In in I4/mmm, -1.5% biaxial strain in the (100) plane by PET-OMat-S (machine-learned potential) => E_strained − E_unstrained 2.973 meV/atom, average of the two in-plane principal stresses (tension taken as positive) -1.146 GPa
K₂MnCl₄Br₂ in I4/mmm, -1.2% isotropic strain within the (001) plane by MACE-MPA-0 (machine-learned potential) => E_strained − E_unstrained 0.491 meV/atom, average of the two in-plane principal stresses (tension taken as positive) -0.224 GPa
trigonal selenium in P3₁21, strained +2.25% in shear between [0001] and [11̄00] by PET-MAD-S 1.6+D3(BJ) (machine-learned potential) => E_strained − E_unstrained 0.702 meV/atom, stress in shear 0.354 GPa
InAl₂N₃ in P3m1, +2% strain applied along the [0001] axis by r²SCAN-L => E_strained − E_unstrained 5.058 meV/atom, σ (uniaxial, tension positive) 7.030 GPa
K₃NaMoWO₈ in P3m1, +0.5% strain applied along the [112̄0] axis by r²SCAN+D3(BJ)-ATM => E_strained − E_unstrained 0.061 meV/atom, σ (uniaxial, tension positive) 0.247 GPa
Ga₃Al₂BAs₆ in P3m1, +1.6% isotropic strain within the (0001) plane by DFT (PBEsol) => E_strained − E_unstrained 5.384 meV/atom, average of the two in-plane principal stresses (tension taken as positive) 2.471 GPa
silver orthophosphate (Ag₃PO₄) in P3̄m1, [112̄0] axis strained by +1%, remaining dimensions unchanged by PET-OMAD-S (machine-learned potential) => E_strained − E_unstrained 0.583 meV/atom, σ (uniaxial, tension positive) 1.358 GPa
titanium orthosilicate (TiSiO₄) in F4̄3m, -1.5% isotropic strain within the (001) plane by WC => E_strained − E_unstrained 2.649 meV/atom, average of the two in-plane principal stresses (tension taken as positive) -1.286 GPa
Cu₃AgCl₄ in I4̄2m, -1.6% isotropic strain within the (001) plane by r²SCAN+D4 => E_strained − E_unstrained 0.615 meV/atom, average of the two in-plane principal stresses (tension taken as positive) -0.297 GPa
Ga2SiTe in I-42d, +2% uniaxial strain along [001], other dimensions held by PBEsol+D3 => E_strained − E_unstrained 2.811 meV/atom, σ (uniaxial, tension positive) 1.801 GPa
SiGe in Imm2, -0.8% isotropic strain within the (001) plane by DFT (PBEsol) => E_strained − E_unstrained 1.342 meV/atom, average of the two in-plane principal stresses (tension taken as positive) -1.211 GPa
CuZn₂GaTe₄ in I4̄2m, -0.8% isotropic strain within the (100) plane by r2SCAN meta-GGA => E_strained − E_unstrained 0.805 meV/atom, average of the two in-plane principal stresses (tension taken as positive) -0.587 GPa
B₂PAs in P4̄m2, strained +3% in shear between [100] and [001] by DFT (PBEsol) => E_strained − E_unstrained 5.849 meV/atom, stress in shear 4.970 GPa
Ga2TeSe in R3m, -1.5% biaxial strain in the (0001) plane by optB88-vdW => E_strained − E_unstrained 3.789 meV/atom, average of the two in-plane principal stresses (tension taken as positive) -1.324 GPa
matlockite-type BaFCl in P4/nmm, strained +1.2% in shear between [001] and [110] by r2SCAN meta-GGA => E_strained − E_unstrained 0.222 meV/atom, stress in shear 0.254 GPa
GaAlPSb in Pmm2, +3% biaxial strain in (010), no Poisson relaxation by MS0 => E_strained − E_unstrained 25.55 meV/atom, average of the two in-plane principal stresses (tension taken as positive) 4.397 GPa
magnesium pyrovanadate (Mg₂V₂O₇) in C2/m, -1% isotropic strain within the (100) plane by DFT (PBEsol) => E_strained − E_unstrained 1.202 meV/atom, average of the two in-plane principal stresses (tension taken as positive) -1.604 GPa
Zn₄SSe₂Te in I4̄2m, -2% strain applied along the [001] axis by BEEF-vdW => E_strained − E_unstrained 1.655 meV/atom, σ (uniaxial, tension positive) -0.827 GPa
KAgF₂ in P6₃/mmc, -1.5% isotropic strain within the (112̄0) plane by PET-OMat-S (machine-learned potential) => E_strained − E_unstrained 1.356 meV/atom, average of the two in-plane principal stresses (tension taken as positive) -0.832 GPa
Sr4As2ClBr in P2/m, +1% biaxial strain in the (100) plane by rev-vdW-DF2 => E_strained − E_unstrained 1.259 meV/atom, average of the two in-plane principal stresses (tension taken as positive) 0.623 GPa
SrNbNO2 in P4mm, +1.5% shear strain between [100] and [001] by r2SCAN meta-GGA => E_strained − E_unstrained 0.689 meV/atom, stress in shear 1.047 GPa
1T-SnSe2 in P-3m1, +2.25% uniaxial strain along [1-100] by DFT-LDA (remark: doubtful: it relaxed to a cell whose proportions differ from the given one's by over 8%) => E_strained − E_unstrained 3.289 meV/atom, σ (uniaxial, tension positive) 1.686 GPa
Ba2AuSb in Fm-3m, +4.5% biaxial strain in the (001) plane by DFT-LDA => E_strained − E_unstrained 31.04 meV/atom, average of the two in-plane principal stresses (tension taken as positive) 3.391 GPa
Zn₃S₂Se in R3m, +3% isotropic strain within the (0001) plane by DFT-LDA => E_strained − E_unstrained 15.84 meV/atom, average of the two in-plane principal stresses (tension taken as positive) 4.044 GPa